Computed values

compound; space group; system; functional; remark; result
yttrium gallium oxide (Y4Ga2O); I4/mmm, no. 139; -; HSE06; -; density of states within about 0.4 eV of the Fermi level 0.329 states/eV per atom
Sn4Si4C3Ge5; P1, no. 1; -; AM05; -; density of states within about 0.4 eV of the Fermi level 0.114 states/eV per atom
Ir2RhPt; P4/mmm; neutral Pt-on-Rh antisite, 32-atom cell; PBEsol; -; density of states within about 0.4 eV of the Fermi level 1.280 states/eV per atom
ordered Sn0.4Ge0.6; C2/m, no. 12; neutral V_Ge (site 3 of 3), 30-atom cell; PBEsol; -; density of states within about 0.4 eV of the Fermi level 0.256 states/eV per atom
B2 CoFe; -; Al_Co, 1 in 16; PBEsol; doubtful; density of states within about 0.4 eV of the Fermi level 0.862 states/eV per atom
ScTi2Fe3; P4/mmm; -; HSE06; -; density of states within about 0.4 eV of the Fermi level 0.300 states/eV per atom
hafnium zirconium molybdenum nitride (HfZr4MoN6); P3m1, no. 156; W_Zr (site 1 of 4), 1 in 16; PBEsol; -; density of states within about 0.4 eV of the Fermi level 0.353 states/eV per atom
lanthanum yttrium gallium selenide (LaY4GaSe4); Cm, no. 8; -; r²SCAN; -; density of states within about 0.4 eV of the Fermi level 0.342 states/eV per atom
MgCu2O3; Pmmn; Al substituting for Mg, 1 in 8; optPBE-vdW; -; density of states within about 0.4 eV of the Fermi level 0.410 states/eV per atom
Mg-Sc-Au compound MgScAu; P-62m, no. 189; Zn_Au (next to 3 Mg and 6 Sc), 1 in 9; r2SCAN+SOC; -; density of states within about 0.4 eV of the Fermi level 0.731 states/eV per atom
titanium lead oxide (Ti8PbO9); R3m, no. 160; far pair; r2SCAN+SOC; -; density of states within about 0.4 eV of the Fermi level 0.323 states/eV per atom
Nb-V compound Nb7V; I4/mmm, no. 139; neutral Vac_Nb (next to 13 Nb and 1 V), 32-atom cell; vdW-DF2; -; density of states within about 0.4 eV of the Fermi level 1.436 states/eV per atom
La-Ni-In compound LaNiIn; P31m, no. 157; -; LDA; -; density of states within about 0.4 eV of the Fermi level 0.731 states/eV per atom
nickel copper selenide (Ni4CuSe8); F-43m, no. 216; -; rev-vdW-DF2; -; density of states within about 0.4 eV of the Fermi level 0.625 states/eV per atom
Y6As5S; C2/m, no. 12; neutral V_Y (site 2 of 2), 36-atom cell; HISS; -; density of states within about 0.4 eV of the Fermi level 0.059 states/eV per atom
calcium rhodium phosphide (CaRh4P3); P4/mmm, no. 123; -; TM; -; density of states within about 0.4 eV of the Fermi level 0.374 states/eV per atom
Si6C; R3m, no. 160; neutral Si_C (site 1 of 2), 42-atom cell; r²SCAN; -; density of states within about 0.4 eV of the Fermi level 0.057 states/eV per atom
La-Pt-Au compound La2Pt2Au; P4/mbm, no. 127; neutral H_i, 30-atom cell; PBEsol; -; density of states within about 0.4 eV of the Fermi level 0.503 states/eV per atom
Ba-Sr-Cu compound BaSr2Cu; R3m, no. 160; neutral Sr_Ba, 28-atom cell; PBEsol; -; density of states within about 0.4 eV of the Fermi level 1.055 states/eV per atom
Ti2TaMoC3; P-1; -; PBEsol; -; "density of states within about 0.4 eV of the Fermi level 0.427 states/eV per atom; energy of mixing from Ti2Ta2C3 and Ti2Mo2C3 in the C2/m structure 6.614 meV/atom"
Ba-Au-Ga compound BaAu2Ga2; P4/nmm, no. 129; Al_Ga (4-fold site), 1 in 16; optB88-vdW; -; density of states within about 0.4 eV of the Fermi level 0.545 states/eV per atom
vanadium aluminum carbide (V6Al2C); Immm, no. 71; -; PBEsol; -; density of states within about 0.4 eV of the Fermi level 0.774 states/eV per atom
Hf3TiSe6Te2; P2/m, no. 10; I_Se (next to 3 Hf), 1 in 24; r²SCAN; -; density of states within about 0.4 eV of the Fermi level 0.331 states/eV per atom
SrIrZn2; P63/mmc; -; optPBE-vdW; -; density of states within about 0.4 eV of the Fermi level 0.521 states/eV per atom
WTi7Si5Ge3; Pm; -; HISS; -; density of states within about 0.4 eV of the Fermi level 0.374 states/eV per atom
Ni3Ga7; Im-3m; Pd substituting for Ni, 1 in 12; HSE12s; -; density of states within about 0.4 eV of the Fermi level 0.188 states/eV per atom
Ca-In compound CaIn3; P63/mmc, no. 194; -; rev-vdW-DF2; -; density of states within about 0.4 eV of the Fermi level 0.517 states/eV per atom
Sc-Fe compound ScFe12; Immm, no. 71; neutral V_Fe (site 2 of 3), 26-atom cell; r2SCAN+rVV10; -; "density of states within about 0.4 eV of the Fermi level 0.666 states/eV per atom; spin polarisation near the Fermi level -51.80 %; net spin moment of the cell 58.99 μB; largest spin moment on one atom 3.226 μB"
NbW3S7Te; P3m1, no. 156; neutral V_S (site 1 of 7), 36-atom cell; BEEF-vdW; -; density of states within about 0.4 eV of the Fermi level 0.255 states/eV per atom
CdCu11As4S12Se4; Cm, no. 8; -; HSE06; -; density of states within about 0.4 eV of the Fermi level 0.152 states/eV per atom
Sc-Pt-Ga-Al compound Sc3PtGa2Al3; P-62m, no. 189; neutral Al_i, 27-atom cell; LDA; -; density of states within about 0.4 eV of the Fermi level 0.411 states/eV per atom
calcium copper arsenide (CaCu8As4); I4/m, no. 87; neutral Cu_i, 26-atom cell; LDA; -; density of states within about 0.4 eV of the Fermi level 0.270 states/eV per atom